DFT results

r2SCAN+rVV10 gives CaIn6Te10 (C2) a theoretical band gap of 1.33 eV.

r²SCAN gives Ca3Ga2Pd3 (Cmcm) a free-carrier plasma energy without interband screening of 3.53 eV, a smallest eigenvalue of the unscreened plasma frequency tensor of 2.15 eV, a lowest plasmon energy of 10.94 eV, a localized surface plasmon resonance quality factor −ε1/ε2 at 633 nm of 0.82, a total solar absorptance of an opaque surface of 33 % and a visible light transmission (VLT) through a 10 nm film of 38 %.

r2SCAN+rVV10 predicts that C15H12CoN6O3 (P-1) has a N 2p PDOS per atom integrated over occupied states of 3.6, a band center ε_2p − E_VBM of occupied N states of -4.78 eV, a H 1s PDOS per atom integrated over occupied states of 0.5 and a band center ε_1s − E_VBM of occupied H states of -5.85 eV.

r²SCAN gives Mn2NiPt6 (Fmmm) an elastic stiffness C44 of 102 GPa, an elastic stiffness C55 of 139 GPa and an elastic stiffness C66 of 101 GPa.

r²SCAN predicts that Lu2S6Sc3 (C2/m) has an unscreened plasma frequency of 4.26 eV, a root-mean-square Fermi velocity of 5.77 ×10⁵ m/s, a resistivity–mean free path product (ρλ) of 16.4 ×10⁻¹⁶ Ω m², a minimum plasma energy ħω_p of 3.92 eV, a maximum Drude plasma frequency of 4.53 eV and a best-axis ρλ of 14.4 ×10⁻¹⁶ Ω m².

r2SCAN+rVV10 gives cubic perovskite cesium germanium bromide a theoretical band gap of 0.55 eV.

r2SCAN+U predicts that Mn2Ge2O7 (C2/m) has a density of states effective mass for electrons of 5.5 m_e, an effective conduction band density of states (300 K) of 3.2e+20 cm⁻³, an energy distance to the next-lowest conduction band with the same spin orientation of 0.92 eV, a hole mass of 1.1 m_e, an effective hole mass for density of states calculations of 1.9 m_e and an effective density of states in the valence band at 300 K of 6.7e+19 cm⁻³.

r²SCAN gives Ca3In12Mg (P4/mmm) an absorption cross section per unit volume of a small sphere in water from 400 to 700 nm of 8.4 μm²/μm³ and an absorption cross section per unit volume of a small sphere in water from 700 to 1350 nm of 1.6 μm²/μm³.

r²SCAN predicts that Al2La5 (Ibam) has a (ρλ)_max (worst transport axis) of 31.6 ×10⁻¹⁶ Ω m².

r²SCAN gives Cu2InMg (Fm-3m) a mean net atomic charge of Mg from Bader analysis of 1.59 e, a mean net atomic charge of Cu from Bader analysis of -0.69 e and a mean net atomic charge of In from Bader analysis of -0.21 e.

r2SCAN+U+rVV10 gives Cl6Cu2K3 (Immm) a total magnetic moment per atom of 0.00 μ_B/atom.

r2SCAN+rVV10 predicts that C4H10N2 (P2_1/c) has a C 2p PDOS per atom integrated over occupied states of 2.8, a band center ε_2p − E_VBM of occupied C states of -5.36 eV, a H 1s PDOS per atom integrated over occupied states of 0.7, a band center ε_1s − E_VBM of occupied H states of -5.54 eV, a N 2p PDOS per atom integrated over occupied states of 3.8 and a band center ε_2p − E_VBM of occupied N states of -4.05 eV.

r2SCAN shifted to the HSE06 gap gives RbMnNpO6 (P312) an ordinary-ray index of refraction at a wavelength of 589 nm of 2.24 and a nc(589 nm) of 1.91.

r²SCAN gives holmium oxychloride (P4/nmm) a modulus of hydrostatic compression of 69.0 GPa.

r²SCAN gives S5SnSr2Zn (Cmc2_1) a hole effective mass along the c axis of 0.43 m_e, a hole effective mass along [100] of 1.3 m_e and a hole effective mass along b of 2.1 m_e.

r²SCAN predicts that CoPd4Pt5 (P4/mmm) has a CIELAB lightness L* of 88, an a* coordinate in CIELAB color space of 1, a CIE 1976 b* coordinate of 4 and a C*ab of 4.

r2SCAN+U predicts that MgO15V6 (P1) has an electronic DOS at the Fermi energy of 0.046 per eV per atom.

r²SCAN predicts that BaCuF6Ga (C2) has a mean Bader basin volume V_Bader of Ba of 26.3 Å^3, a mean Bader basin volume V_Bader of Cu of 15.4 Å^3, a mean Bader basin volume V_Bader of Ga of 6.5 Å^3 and a mean Bader basin volume V_Bader of F of 15.2 Å^3.

r²SCAN gives CsBi4F13 (I-4) a Cs 5p PDOS per atom integrated over occupied states of 6.0, a band center ε_5p − E_VBM of occupied Cs states of -4.16 eV, a Bi 6s PDOS per atom integrated over occupied states of 1.8, a band center ε_6s − E_VBM of occupied Bi states of -6.78 eV, a Bi 6p PDOS per atom integrated over occupied states of 1.0 and a band center ε_6p − E_VBM of occupied Bi states of -3.36 eV.

r²SCAN predicts that CaAuAl (P-62m) has a mean Bader basin volume V_Bader of Ca of 13.6 Å^3, a mean Bader basin volume V_Bader of Au of 35.3 Å^3 and a mean Bader basin volume V_Bader of Al of 15.0 Å^3.

r²SCAN gives La2Pt3Si4Ti (P-4m2) an interband imaginary permittivity ε″ at 3 eV of 11 and an interband imaginary permittivity ε″ at 5 eV of 8.7.

r²SCAN gives Ca4Cu (C2/m) a Cu 3d PDOS per atom integrated over occupied states of 9.9 and a DOS-weighted average of E − EF over occupied Cu 3d states of -2.96 eV.

r2SCAN+rVV10 shifted to the HSE06 gap predicts that K2S8SnU3 (R3m) has an ordinary-ray index of refraction at a wavelength of 589 nm of 3.24 and a nc(589 nm) of 2.13.

r2SCAN+rVV10 gives scandium(III) selenide (P2_1/m) a valence-band separation Ev1 − Ev2 of 0.01 eV.